Crystal, Space group, System, Method, Remark, γ_surf [J/m^2], experiment
GaVC2, R3m, "(11-20) surface, 6.6 Å film", DFT-LDA, doubtful: it includes the strain energy of another functional's geometry, 2.2, -
ZrHfN, Cmmm, "(010)-oriented surface, film thickness 7.7 Å", PET-MAD-S 1.6 (machine-learned potential), -, 2.3, -
Ni2CaP2, I4/mmm, "(100)-oriented surface, film thickness 7.7 Å", DFT (PBEsol), -, 1.4, -
InP, -, "(110)-oriented surface, film thickness 6.2 Å", CHGNet 0.3.0 (machine-learned potential), -, 0.2, "surface energy = 0.86 J/m² (single crystal, (110) face, indentation bend fracture)"